Crystal  Case  Method  N–H–Li bond angle [deg]  d(H···N) to the closest acceptor that N–H points towards [Å]  N···N distance to the nearest acceptor that the N–H bond points toward [Å]  ∠N–H···N (nearest acceptor faced by N–H) [deg]
wurtzite AlN  complex of a Li substitutional on Al and a H interstitial, charge 0, Cs but nearly C3v symmetry, atom: the defect's H, with 1 N and 1 Li as neighbours  r²SCAN  175  2.53  3.31  134